- Sr3Bi2Fe2O9 in I4/mmm: r2SCAN+U net magnetization 0.00 μB per atom
- Au2AsS2 in C2/m: r2SCAN+rVV10 E$_{f}$ -0.11 eV atom⁻¹
- orthorhombic Ta$_{4}$O$_{7}$Cl$_{5}$ in Cmmm, start: HSE06: derived from G0W0@HSE06 E$_{g}$(G0W0) − E$_{g}$(HSE06) 1.22 eV
- orthorhombic strontium magnesium hydride (SrMgH$_{4}$) in Cmc2$_{1}$: r2SCANh volume per atom 12.4 Å³ per atom
- RbCoSn3 in P63/mmc: r2SCAN+rVV10 (remark: the magnetic order is undecided) net magnetization 0.00 μB per atom
- trigonal La$_{2}$CI$_{2}$ in P-3m1: DFT (PBE) E$_{f}$ -0.86 eV atom⁻¹
- orthorhombic cerium rhenium iron boride (CeReFeB$_{6}$) in Imm2: r2SCAN meta-GGA net magnetization 0.00 μB per atom
- AgMnF3 in Pm-3m: HSE06 hybrid DFT volume per atom 14.4 Å³ per atom